Calculated properties

formula, symmetry, functional, remark, formation energy [eV atom⁻¹], measured
Os4Si3Ge, "R3, No. 146", DFT-PBEsol, -, -0.28, -
CsIO3, Pmn21, SOGGA, -, -1.11, "CsIO3 (phase not stated): formation enthalpy -526.3 kJ/mol, or -1.091 eV/atom (298 K)"
Y2BiTe, "R-3m, No. 166", DFT-PBEsol, -, -1.19, -
CsK5H4F2, "C2/m, No. 12", DFT-PBEsol, -, -1.03, -
Hg3TeSe2, "Cmc21, No. 36", DFT-HSE06, -, -0.28, -
SrThCl6, "R-3, No. 148", PET-OMat-S+D3(BJ) (machine-learned potential), -, -2.58, -
TaW3N4, "C2, No. 5", DFT-r2SCAN, -, -0.49, -
Au4SnSiSb2, "Imma, No. 74", optB88-vdW, doubtful: it includes the strain energy of another functional's geometry, 0.10, -
SrCaAs2P4, P1, OFR2, -, -0.65, -
MgYHgTl, "F-43m, No. 216", vdW-DF3-opt1, doubtful: it includes the strain energy of another functional's geometry, -0.42, -
Sc3InN4, "Pmmn, No. 59", DFT (LDA), doubtful: it includes the strain energy of another functional's geometry, -1.95, -
Zr2TiSiO8, "Pm, No. 6", MS2, doubtful: it includes the strain energy of another functional's geometry, -2.99, -
LaGd3Cd12, "P-6m2, No. 187", DFT-PBEsol, -, -0.30, -
Ta4Pt5Zn, P4/mmm, DFT-r2SCAN, -, -0.68, -
Ba2SrAlO, "P4/mmm, No. 123", PBEsol+D3, -, -1.15, -
Ta2WMo5N8, P3m1, DFT-r2SCAN, -, -0.59, -
Ta2NbVN4, "P-6m2, No. 187", DFT-PBEsol, -, -1.30, -
CoPt2, I41/amd, MACE-MPA-0 (machine-learned potential), -, -0.08, -
Zr2Ti2CrN5, "I4/mmm, No. 139", MACE-MPA-0 (machine-learned potential), -, -1.44, -
Ta2Nb2As3P5, "P1, No. 1", DFT-r2SCAN, -, -0.68, -
MnCoFe2Pt4Pd2Ni2, "Pm, No. 6", DFT (LDA), doubtful: it includes the strain energy of another functional's geometry, -0.01, -
MnFe5CoGe, "Pm, No. 6", DFT-HSE06, doubtful: it includes the strain energy of another functional's geometry, -0.04, -
Pd4Cu3Ga2, "P-3m1, No. 164", DFT-HSE06, doubtful: it includes the strain energy of another functional's geometry, -0.55, -
BaSrCu2Si2, P-3m1, PET-OMAD-S (machine-learned potential), -, -0.30, -
SrY3In2, "Pmc21, No. 26", DFT-HSE06, doubtful: it includes the strain energy of another functional's geometry, -0.42, -
PtSSe, Cm, HSE06+D3(BJ), -, -0.49, -
ZrSnSe4, "Cmc21, No. 36", r2SCAN+D3(BJ), -, -0.96, -
TaCu2Al, "P4/mmm, No. 123", optB88-vdW, doubtful: it includes the strain energy of another functional's geometry, -0.07, -
EuZnSbF, "P4/nmm, No. 129", SevenNet-0 (machine-learned potential), -, -1.72, -
Sr6TiMnSn2O14, "Amm2, No. 38", BEEF-vdW, doubtful: it includes the strain energy of another functional's geometry, -2.58, -
GaAl2In3P3Sb3, "Pmm2, No. 25", LAK, doubtful: it includes the strain energy of another functional's geometry, -0.36, -
PdAu4, "I4/m, No. 87", PET-OMAD-S (machine-learned potential), -, -0.07, -